Computed values

Crystal; Symmetry; System; Functional; Result
CuNi₂Se₆; Pbca; -; r2SCAN; energy of formation -0.26 eV/atom
Mg3HgAl4Se10; C2; -; r2SCAN; net moment 0.00 μB/atom
Ba₃PtZrS₆; C2/c; -; r2SCAN; energy of formation -1.92 eV/atom
Ti₅Re₃OsPd; P4/mmm; (112)-oriented surface; r2SCAN; surface energy 3.04 J/m2
Y₃Hg₂Ga₄Ge₂; P-3m1; -; r2SCAN; energy of formation -0.51 eV/atom
InAlAs2; R3m; -; r²SCAN+rVV10; bulk modulus 68 GPa
RhAl₂; Fm-3m; -; r2SCAN; bulk modulus 136 GPa
Pt2Cu3; R-3m; -; r2SCAN; bulk modulus 207 GPa
ZrIrPt₂; P4/mmm; -; r2SCAN; "shear modulus 127 GPa; Young's modulus 327 GPa"
Ti4Ru7As6; Im-3m; -; r2SCAN; "density 8.86 g/cm³; energy above competing phases 89 meV/atom; cohesive energy 5.29 eV/atom; states at Fermi level 0.63 per eV per atom"
LiCo₄O₈; F-43m; -; r2SCAN; volume 9.5 Å³/atom
ZnBe3Te4; R3m; (11-20) surface; r²SCAN+rVV10; ionization energy 5.45 eV
KTi₄O₃N₂; P-6m2; -; r²SCAN+rVV10; "density 4.83 g/cm³; energy above competing phases 34 meV/atom; cohesive energy 6.32 eV/atom; states at Fermi level 0.33 per eV per atom"
Bi₁₁CmO₁₂(SO₃)₆; P1; -; r2SCAN; energy of formation -1.44 eV/atom
ZnCr(BO3)2; R-3; -; r²SCAN+rVV10; "shear modulus 84 GPa; Young's modulus 220 GPa"
pyrochlore Pb₂Gd₂O₇; -; (110)-oriented surface; r2SCAN; surface energy 1.30 J/m2
LiAc₂AgO₄; P4/mmm; -; r2SCAN; energy above competing phases 91 meV/atom
ScNi₄Si; Cmmm; (100)-oriented surface, spin polarization neglected; PBEsol; surface energy 2.21 J/m2
BaSc12S14; P4/mmm; -; r2SCAN; volume 19.5 Å³/atom
Hf₈N₈Te₉; R-3m; -; r2SCAN; "shear modulus 25 GPa; Young's modulus 69 GPa"
potassium metagallate; I-42d; -; the study of doping limits (r²SCAN, against HSE06's band edges); n-type doping limit below the conduction-band bottom -0.22 eV
NiGa16Sn7O40; Pmm2; (011) surface, no spin; PBEsol; surface energy 1.03 J/m2
Ba₇Al₂Se₉; P312; -; r²SCANh; energy of formation -2.04 eV/atom
ScB₃O₆; P6₃/m; -; r2SCAN; "shear modulus 24 GPa; Young's modulus 57 GPa"